ZnHgCdS3 [No. 4], (100) surface plane, 6.0 Å thick layer
functional: HISS
calculated band gap: 3.22 eV

PtMo2Ti3 [No. 65], (010) surface plane, 19.9 Å thick layer
functional: EAM (force field)
γ_surf: 1.73 J/m²

NiRuHfSi2 [No. 119], (100) surface plane, 5.7 Å thick layer
functional: DFT-HSE06
calculated band gap: 0.00 eV

Co12Nb2P7 [No. 174], neutral V(P) (next to 7 Co and 2 Nb), simulation box of 42 atoms
functional: N12
average DOS within approximately ±0.4 eV of the Fermi level: 0.919 states/eV per atom
near-E_F spin polarization: -11.26 %
total magnetic moment per cell: 9.155 μ_B
maximum local spin moment: 0.750 μ_B

Zn2Pd3AgCa4 [No. 5]
functional: DFT-HSE06
heat of formation: -0.64 eV per atom

Co2ZrP2 [No. 164], (11-20) surface plane, 7.3 Å thick layer
functional: DFT-PBEsol
γ_surf: 2.17 J/m²

TlMgCsCl6 [No. 149], (11-20) surface plane, 13.3 Å thick layer
functional: DFT-HSE06
calculated band gap: 3.17 eV

zirconium trialuminide [No. 12], neutral Zr(Al) (site 3 of 3), supercell size: 32 atoms, chemical potential limit: Al-rich
functional: PET-MAD-S 1.6 (machine-learned potential)
formation energy: 2.50 eV

In8P5Sb3 [Pm], Te substituting for Sb (site 1 of 3), 1 in 6
functional: DFT-r2SCAN
ΔE_sub: -0.01 eV

AlCr [No. 74]
functional: DFT-PBEsol
heat of formation: -0.08 eV per atom

ordered Hg0.4Zn0.6S0.8Se0.2 [No. 119], (100) surface plane, 7.9 Å thick layer
functional: DFT (LDA)
VBM depth below vacuum: 5.89 eV

ordered Si0.5Ge0.25Sn0.25 [No. 160], Bi(Sn) (site 1 of 2), substitution level 1/8
functional: DFT-r2SCAN
ΔE_sub: 1.27 eV

AlNb4C3 MAX phase
functional: MS-PBEl
average DOS within approximately ±0.4 eV of the Fermi level: 0.305 states/eV per atom

Ru6TiSi5 [No. 12], neutral V(Si) (site 1 of 3), simulation box of 36 atoms
functional: DFT-PBEsol
average DOS within approximately ±0.4 eV of the Fermi level: 0.234 states/eV per atom

BaH4O2Br2 [No. 15], S(O), substitution level 1/16
functional: DFT (LDA)
calculated max. energy gap near E_F: 4.039 eV
calculated energy separation between the highest filled and lowest empty states: 4.039 eV

InZnGeN3 [No. 4], neutral Zn(Ge), simulation box of 36 atoms
functional: DFT-r2SCAN
average nearest-neighbor outward relaxation at the defect site: 0.114 Å
largest atomic shift in the host crystal: 0.134 Å